rock-salt NbC in Fm-3m, N substituting for C, 25% N
functional: LAK
density of states within about 0.4 eV of the Fermi level: 0.412 states/eV per atom

Sc3IrO in #63
functional: HSE
density of states within about 0.4 eV of the Fermi level: 0.518 states/eV per atom

Zr3C2S in #194, carbon-site silicon, 1 of 16 replaced
functional: r²SCAN+SOC
density of states within about 0.4 eV of the Fermi level: 0.217 states/eV per atom

V2W6CN7 in #156, nitrogen-site phosphorus (site 7 of 7), doped with 14.3% phosphorus
functional: r²SCAN
density of states within about 0.4 eV of the Fermi level: 0.427 states/eV per atom

Ba2In2AsP in #31
functional: HSE
density of states within about 0.4 eV of the Fermi level: 0.136 states/eV per atom

Hf3VCN3 in #38, neutral vacant nitrogen site (next to 4 Hf and 2 V), 32 atoms/cell
functional: r²SCAN+rVV10
density of states within about 0.4 eV of the Fermi level: 0.267 states/eV per atom
spin polarisation near the Fermi level: 10.40 %
net spin moment of the cell: 6.176 μB
largest spin moment on one atom: 1.544 μB

TiTaNbRh in #99
functional: vdW-DF-cx
density of states within about 0.4 eV of the Fermi level: 0.823 states/eV per atom

Y3Se2 in P-3m1, Cl substituting for Se, 1 in 14
functional: r²SCAN
density of states within about 0.4 eV of the Fermi level: 0.666 states/eV per atom

L12 TiAl3 in Pm-3m, Pb substituting for Ti, 25% Pb
functional: SCAN+rVV10
density of states within about 0.4 eV of the Fermi level: 0.465 states/eV per atom

Sc2W2C3 in P-1, Mo substituting for W, 1 in 10
functional: HSE12s
density of states within about 0.4 eV of the Fermi level: 0.267 states/eV per atom

2H-niobium disulfide, niobium-site gallium, 1 of 8 replaced
functional: HSE12s
density of states within about 0.4 eV of the Fermi level: 0.328 states/eV per atom

La3GeSe2 in #12, germanium-site antimony, 1 of 5 replaced
functional: HSE
density of states within about 0.4 eV of the Fermi level: 0.309 states/eV per atom

Au2CuAlTe4 in #121, copper-site tin, 1 of 4 replaced
functional: SCAN+rVV10
density of states within about 0.4 eV of the Fermi level: 0.439 states/eV per atom

HfTi4NbN6 in #99, hafnium-site lead, 1 of 4 replaced
functional: N12
density of states within about 0.4 eV of the Fermi level: 0.381 states/eV per atom

Pt4CuSe8 in R-3m
functional: BLYP
density of states within about 0.4 eV of the Fermi level: 0.271 states/eV per atom

Sr5Ir3O12 in #189, iridium-site platinum, 1 of 6 replaced
functional: HSE
density of states within about 0.4 eV of the Fermi level: 0.216 states/eV per atom

Zr2PdAl3 in #166, zirconium-site niobium, 1 of 8 replaced
functional: r²SCAN+SOC
density of states within about 0.4 eV of the Fermi level: 0.781 states/eV per atom

ScZrSi in #129, neutral antisite scandium on the zirconium sublattice, 24 atoms/cell
functional: GGA-PBEsol
density of states within about 0.4 eV of the Fermi level: 0.808 states/eV per atom

Si6C in #160, neutral silicon self-interstitial, 42 atoms/cell
functional: GFN1-xTB (tight binding)
density of states within about 0.4 eV of the Fermi level: 0.137 states/eV per atom

CdSnBi2 in I-42d, neutral Sn-on-Cd antisite, 32-atom cell
functional: r²SCAN
density of states within about 0.4 eV of the Fermi level: 0.208 states/eV per atom

Cu2AgZn4 in #12
functional: r²SCAN
density of states within about 0.4 eV of the Fermi level: 0.233 states/eV per atom

SrMg6Ga2 in #123, magnesium-site indium (site 1 of 3), 1 of 24 replaced
functional: PBEsol+D3(BJ)
density of states within about 0.4 eV of the Fermi level: 0.399 states/eV per atom

La2AuIn8 in #123, lanthanum-site barium, 1 of 8 replaced
functional: HISS
density of states within about 0.4 eV of the Fermi level: 0.347 states/eV per atom

Ge6Si3C in I-4m2, Sn substituting for C, 1 in 5
functional: GFN1-xTB (tight binding)
density of states within about 0.4 eV of the Fermi level: 0.096 states/eV per atom